Computed values

- BaSrCa2Au4Ag4 (C2/m): r²SCAN+D4 (remark: doubtful: it includes the strain energy of another functional's geometry) energy of mixing from BaCaAu2Ag2 and SrCaAu2Ag2 in the P-3m1 structure 2.962 meV/atom